crystal & symmetry & theory & volume [Å^3/atom] \\
\hline
LiAgB$_2$C$_2$ & P-3m1 & PET-OMat-S (machine-learned potential) & 9 \\